## CaY₂HfAs₄ in P2/m, No. 10, neutral yttrium vacancy (VY) (site 1 of 2), 32 atoms per supercell, pure elements as reference
DFT-PBEsol results
E_f: 5.62 eV

## LaRuCoB2 in I-4m2, neutral La-on-Co antisite, 25-atom cell, from the pure elements
r2SCAN-L results
remark: doubtful: it includes the strain energy of another functional's geometry
E_f: 5.23 eV

## FePd₇ in Fm-3m, No. 225, neutral iron-on-palladium antisite defect (FePd) (next to 12 Pd), 32-site supercell, μ_Fe at the Fe-rich limit
r2SCAN+rVV10 results
E_f: -0.98 eV

## Sc3AgAl3Ge2 in P31m, neutral Al-on-Sc antisite, 27-atom cell, from the pure elements
r2SCAN+SOC results
E_f: 2.40 eV